{"formula": "Sr₂NiAuAl₄", "sg": "Amm2", "case": "biaxially strained by -3% in the (001) plane", "xc": "r²SCAN", "a-axis length [Å]": 7.094, "lattice parameter b [Å]": 4.044, "c-axis lattice parameter [Å]": 11.84, "D_calc [g/cm^3]": 5.271, "nearest-neighbor distance averaged over all atoms [Å]": 2.620, "shortest Al–X distance (X in the first shell) [Å]": 2.398}
{"formula": "Ga₃Se₂S", "sg": "P3m1", "xc": "M08-HX", "theoretical direct band gap [eV]": 4.592}
{"formula": "CsMnF₆", "sg": "R3̄m", "case": "lattice fixed to that of CsReF₆", "xc": "r²SCAN", "spin polarization near E_F [%]": 100, "maximum site-projected spin moment [Bohr magnetons]": 2.068}
{"formula": "ordered Zn₀.₅Hg₀.₅GeP₁.₅As₀.₅", "sg": "P1", "xc": "PBEsol", "effective mass of electrons [m0]": 0.04}
{"formula": "Hf₄NbSe₅Te₅", "sg": "P3m1", "xc": "r²SCAN-L", "near-Fermi-level density of states (DOS, window half-width ≈ 0.4 eV) [states/eV per atom]": 0.303}
{"formula": "Y₄SiO₈", "sg": "C2/m", "case": "pressurized to 3 GPa", "xc": "mBJ", "remark": "doubtful", "hole effective mass (harmonic mean over directions) [m0]": 6.668}
{"formula": "Zr₂As₂Te", "sg": "Immm", "xc": "r²SCAN", "heat of formation [eV per atom]": -1.0}
{"formula": "CaRhO₆Br", "sg": "P312", "case": "+2.4% (0001) biaxial strain, out-of-plane dimension fixed", "xc": "B1WC", "theoretical direct band gap [eV]": 2.461}
{"formula": "Sn₂MgO₃", "sg": "Pmn2₁", "xc": "r²SCAN", "a-axis length [Å]": 3.330, "lattice parameter b [Å]": 4.840, "c-axis lattice parameter [Å]": 14.25, "D_calc [g/cm^3]": 4.480, "nearest-neighbor distance averaged over all atoms [Å]": 1.992, "shortest Mg–X distance (X in the first shell) [Å]": 1.908}
{"formula": "InSbSeTe₂", "sg": "R3m", "xc": "HSE06+D3(BJ)", "theoretical direct band gap [eV]": 0.598, "50th-percentile optical transition energy [eV]": 2.665}
{"formula": "ordered Sc₀.₂In₀.₄Al₀.₄N", "sg": "R3m", "case": "R3m ordered phase, 10% dissimilar pairs", "xc": "PBEsol", "mean atomic volume [Å³/atom]": 13}
{"formula": "Na3LiO4", "sg": "Amm2", "xc": "HSE12s", "theoretical direct band gap [eV]": 4.613}